At the PBEsol on r2SCAN geometries level, Pt diffusing by the vacancy mechanism in Al₃Ni₂ (P-3m1, No. 164) (substitutional on the Ni site, paired with a Ni vacancy, chemical potentials limited by the elemental phases or spontaneous vacancy formation, competing compounds neglected) (remark: the same calculation in r2SCAN missed its lab check; diffusion in real samples may be far faster) shows a Q with thermal equilibrium vacancies (Ni-rich limit) of 4.60 eV and a Q with thermal equilibrium vacancies (Al-rich limit) of 3.04 eV. According to RPBE on r2SCAN geometries, Pd diffusing by the vacancy mechanism in AlRh (Pm-3m, No. 221) (substitutional on the Al site, paired with an Al vacancy, chemical potentials limited by the elemental phases or spontaneous vacancy formation, competing compounds neglected) (remark: the same calculation in r2SCAN missed its lab check; may not be converged with the cell's size; an upper bound; diffusion in real samples may be far faster) has a Q with thermal equilibrium vacancies (Rh-rich limit) of 2.97 eV and a Q with thermal equilibrium vacancies (Al-rich limit) of 4.56 eV. At the RPBE on r2SCAN geometries level, Zn diffusing by the vacancy mechanism in Mo₃Si (Pm-3n, No. 223) (substitutional on the Mo site, paired with a Mo vacancy, chemical potentials limited by the elemental phases or spontaneous vacancy formation, competing compounds neglected) (remark: the same calculation in r2SCAN missed its lab check; an upper bound; diffusion in real samples may be far faster) shows a Q with thermal equilibrium vacancies (Mo-rich limit) of 3.73 eV and a Q with thermal equilibrium vacancies (Si-rich limit) of 3.32 eV. According to optB86b-vdW on r2SCAN geometries, Ta diffusing by the vacancy mechanism in TiRu (Pm-3m, No. 221) (substitutional on the Ti site, paired with a Ti vacancy, chemical potentials limited by the elemental phases or spontaneous vacancy formation, competing compounds neglected) (remark: the same calculation in r2SCAN missed its lab check; diffusion in real samples may be far faster) has a Q with thermal equilibrium vacancies (Ru-rich limit) of 5.06 eV and a Q with thermal equilibrium vacancies (Ti-rich limit) of 6.59 eV. According to optB86b-vdW on r2SCAN geometries, Mg diffusing by the vacancy mechanism in Al₂Au (Fm-3m, No. 225) (substitutional on the Al site, paired with an Al vacancy, chemical potentials limited by the elemental phases or spontaneous vacancy formation, competing compounds neglected) (remark: the same calculation in r2SCAN missed its lab check; diffusion in real samples may be far faster) has a Q with thermal equilibrium vacancies (Au-rich limit) of 1.98 eV and a Q with thermal equilibrium vacancies (Al-rich limit) of 2.64 eV. At the r2SCAN meta-GGA level, Sb diffusing by the vacancy mechanism in Ti (P6₃/mmc, No. 194) (replacing titanium, with a titanium-site vacancy as its partner) (remark: this method missed its lab check on differences between solutes) shows an activation energy for diffusion including vacancy formation, thermal equilibrium vacancies of 2.79 eV and an extrinsic diffusion activation energy (fixed vacancy concentration) of 0.46 eV. According to r2SCAN meta-GGA, Re diffusing by the vacancy mechanism in Ti₂N (P4₂/mnm, No. 136) (substitutional on the Ti site, paired with a Ti vacancy, chemical potentials limited by the elemental phases or spontaneous vacancy formation, competing compounds neglected) (remark: this method missed its lab check; diffusion in real samples may be far faster) has a Q with thermal equilibrium vacancies (Ti-rich limit) of 7.13 eV and a Q with thermal equilibrium vacancies (N-rich limit) of 4.93 eV. According to PBEsol on r2SCAN geometries, Os diffusing by the vacancy mechanism in MoSi₂ (I4/mmm, No. 139) (substitutional on the Mo site, paired with a Mo vacancy, chemical potentials limited by the elemental phases or spontaneous vacancy formation, competing compounds neglected) (remark: the same calculation in r2SCAN missed its lab check; may not be converged with the cell's size; an upper bound; diffusion in real samples may be far faster) has a Q with thermal equilibrium vacancies (Mo-rich limit) of 9.87 eV and a Q with thermal equilibrium vacancies (Si-rich limit) of 8.07 eV.